[ωB97M-V//ωB97X-D3(BJ)] gas-phase dissociative electron attachment e⁻ + Ru(Me-amd)2(CO)2 → Ru(Me-amd)(CO)2 + Me-amd⁻, Me-amd: N,N'-dimethylacetamidinato (remark: not checked against measurements): E_th (thermochemical, 0 K) = 1.39 eV
[r²SCAN-D4//ωB97X-D3(BJ)] appearance of O⁺ from gaseous LaO(OH) under electron impact (co-products: La(OH) + 2 e⁻) (remark: not checked against measurements): E_th (thermochemical, 0 K) = 20.97 eV
[PBE0-D3(BJ)//ωB97X-D3(BJ)] gas-phase DEA reaction TeS2 + e⁻ → TeS⁻ + S (remark: not checked against measurements): E_th (thermochemical, 0 K) = 0.60 eV
[PBE0-D3(BJ)//ωB97X-D3(BJ)] e + Ir(C2H4) → C2H4+ + Ir- + e (ion-pair production, gas phase) (remark: not checked against measurements): E_th (thermochemical, 0 K) = 10.84 eV
[B2GP-PLYP-D3(BJ)//ωB97X-D3(BJ)] gas-phase dissociative electron attachment e⁻ + SiMeBr3 → SiMeBr2 + Br⁻ (remark: not checked against measurements): E_th (thermochemical, 0 K) = 0.68 eV
[CCSD(T)//ωB97X-D3(BJ)] the gas-phase dissociative electron attachment e⁻ + WSCl3 → WSCl2 + Cl⁻ (remark: not checked against measurements; some of this molecule's thresholds have a large triples correction; a ground state's spin is unsure): E_th (thermochemical, 0 K) = 0.24 eV
[ωB97M-V//ωB97X-D3(BJ)] the gas-phase dissociative electron attachment e⁻ + GeFCl → GeCl⁻ + F (remark: not checked against measurements): E_th (thermochemical, 0 K) = 4.21 eV
[PBE0-D3(BJ)//ωB97X-D3(BJ)] the gas-phase ion-pair formation e⁻ + NiHI → NiI⁺ + H⁻ + e⁻ (remark: not checked against measurements; a ground state's spin is unsure): E_th (thermochemical, 0 K) = 10.02 eV